DFT results

monoclinic Fe₂MnCrZr₂ (C2/m) by GGA-PBEsol => average volume per atom 13.9 A^3/atom
gamma-Mg₂GeO₄ by GLLB-SC => theoretical energy gap 6.09 eV; vs experiment: Mg2GeO4 (spinel, Fd-3m): optical gap = 5.1 eV (film, spectroscopic ellipsometry)
Au4H4SeS3 (Cm) by rVV10 => volumetric mass density 6.943 g cm⁻³, nearest-neighbor distance averaged over all atoms 1.718 angstrom, unit-cell parameter a 11.78 angstrom, b-axis length 7.300 angstrom, unit-cell parameter c 6.366 angstrom, cell angle beta (conventional cell) 122.3 degrees
NbMnRuIr (F-43m), +1% biaxial strain in the (111) plane by r2SCAN meta-GGA => magnetic moment 1.23 Bohr magnetons per atom
La4O (Pm-3m) by GGA-PBEsol => formation energy -1.17 eV atom⁻¹
tetragonal Li₄K₄SeSTe₂ (I4mm) by r2SCAN meta-GGA => frequency of the highest optical mode at Γ in the computed cell 389.1 cm^-1, ΔH_mix relative to K₂Li₂SeTe (P4mm) and K₂Li₂STe (P4mm) -0.079 meV atom⁻¹
orthorhombic Al₄SrBaS₄Se₄ (C222) by r2SCAN meta-GGA => average volume per atom 26.6 A^3/atom
rhombohedral SrCs₂Se₂O₈ (R3̄m) by GGA-PBEsol => formation energy -1.60 eV atom⁻¹
monoclinic Sn₄Pd₃ (C2/m) by GGA-PBEsol => B0 109 GPa
thortveitite-type Mn₂As₂O₇ by HSE06 hybrid DFT (remark: not the ground state) => formation energy -1.62 eV atom⁻¹
tetragonal SnBeLi₂Se₄ (I4̄) by GGA-PBEsol => lowest q = 0 optical phonon frequency ν_opt (minus sign if imaginary) 68.22 cm^-1, ε∞ (isotropic average) 6.350, long-wavelength index of refraction (isotropic average) 2.520, linear birefringence (e-ray index minus o-ray index) 0.123
Bi3Sb2Se (P-3m1) by DFT-LDA => formation energy -0.07 eV atom⁻¹